| Compound | Symmetry | Case | Method | Result |
|---|---|---|---|---|
| LaAlB2O6 | R-3 | - | SevenNet-0 (machine-learned potential) | lowest optical-branch frequency at the BZ center (negative for an imaginary mode) 115.0 cm⁻¹ |
| Hf-Pd-Ag compound Hf3PdAg2 | P4/mmm | - | PBEsol | calculated band gap 0.0 eV |
| Pd-Cu-In compound Pd4CuIn | P3m1 | on the lattice of Ag4CuIn | PBEsol | ρ0λ within the basal plane 8.178 10⁻¹⁶ Ω m²; ρ × λ parallel to the c axis 20.81 10⁻¹⁶ Ω m² |
| BaAg2SnS2Se2 | C2 | - | PBEsol | lowest optical-branch frequency at the BZ center (negative for an imaginary mode) 34.59 cm⁻¹ |
| B2NP | P-4m2 | at 6 GPa | r2SCAN-L | V/N 8 Å³ per atom |
| SrGaAlTeSe3 | Aem2 | - | r²SCAN | static k value 10 |
| SrPbCl4 | R-3m | 1 + 1 superlattice | PET-OMat-S (machine-learned potential) | V/N 29 Å³ per atom |
| Hg2Zn3S5 | R3m | - | PBEsol | V/N 22 Å³ per atom |